First-principles data

compound & case & functional & remark & result \\
\hline
amorphous In-Ga-Zn oxide (In:Ga:Zn = 3:1:2) & In atom (neighbours O at 2.02, 2.07, 2.08, 2.22 and 2.33 Å; nearest metal Zn at 2.99 Å; 2.72 Å from the defect) at interstitial H (charge +1; as a hydroxyl; nearest metals In at 2.6 Å, In at 2.7 Å, In at 2.7 Å, Zn at 2.9 Å and Ga at 3.0 Å) & HSE06 on r²SCAN geometries & such values missed their lab check, which had only other elements; a learned potential made the glass; the structure isn't a minimum in HSE06 & ¹¹⁵In quadrupolar coupling constant C_Q 205 MHz; quadrupolar asymmetry parameter η$_{Q}$ 0.71 \\
amorphous InGaZnO4 of low density (5.53 g/cm³) & In atom (bonded to 5 O; 3.35 Å from the defect) at an O vacancy holding one H (charge -1; as H on metal; the missing O was bonded to 1 In, 1 Ga and 2 Zn; nearest metals Zn at 1.9 Å, Ga at 1.9 Å, In at 2.3 Å, Zn at 2.4 Å and Ga at 3.5 Å) & HSE06 on r²SCAN geometries & such values missed their lab check, which had only other elements; a learned potential made the glass; it may ionize in a larger cell; metals trap two of the electrons, and in HSE06 such forms are almost never as stable as charge +1 & ¹¹⁵In quadrupolar coupling constant C_Q -100 MHz \\
amorphous multicomponent oxide with In, Ga and Zn cations in a mole ratio of 4:1:1 & In atom (bonded to 6 O at 2.13 to 2.47 Å), quenched, defect-free, sample ID 1 & HSE06 on r²SCAN geometries & such values missed their lab check, which had only other elements; a learned potential made the glass; the sign means little, as η is near 1 & ¹¹⁵In quadrupolar coupling constant C_Q 180 MHz \\
amorphous multicomponent oxide with In, Ga and Zn cations in a mole ratio of 4:2:3 & In atom (bonded to 6 O; to 5 O without the defect; 3.41 Å from the defect) at an O vacancy (charge 0; the missing O was bonded to 1 In, 1 Ga and 1 Zn; nearest metals Ga at 1.5 Å, Zn at 1.6 Å, In at 2.1 Å, In at 3.2 Å and In at 3.4 Å) & HSE06 on r²SCAN geometries & such values missed their lab check, which had only other elements; a learned potential made the glass & ¹¹⁵In quadrupolar coupling constant C_Q 246 MHz \\